Calculated properties

monoclinic LiSm2OsO6(011) surface in P2_1/c, top layer half a layer of Li, then O; r2SCAN (remark: 4f moments left out); moment within spheres of topmost atoms (Os) 1.27 μB
YbCuSi in P63/mmc, (10-10) surface, ending in half a plane of Yb over CuSi; r2SCAN; moment within spheres of topmost atoms (Yb) 0.02 μB
monoclinic SrVF5(001) surface in P2_1/c, top layer F, then F and F; r2SCAN+U; moment within spheres of topmost atoms (V) 1.50 μB
cubic AlCr4Se8(100) surface in F-43m, top layer 2 Se, then Cr2Se2; r2SCAN; moment within spheres of topmost atoms (Cr) 2.80 μB
tetragonal CePd2Ga2(100) surface in P4/nmm, top layer CePd2Ga2, then CePd2Ga2; r2SCAN; moment within spheres of topmost atoms (Ce) 1.08 μB
monoclinic Ba4Fe3Se10(010) surface in P2_1/c, top layer Se, then half a layer of Fe, Se, Se, Ba, Ba and Fe; r2SCAN+rVV10; moment within spheres of topmost atoms (Fe) 3.34 μB
monoclinic PdH2S4O14(100) surface in P2_1/c, top layer H, then O; r2SCAN+rVV10; moment within spheres of topmost atoms (Pd) 1.40 μB
hexagonal Y2In(0001) surface in P6_3/mmc, top layer Y, then Y2In2; r2SCAN; moment within spheres of topmost atoms (Y) 0.44 μB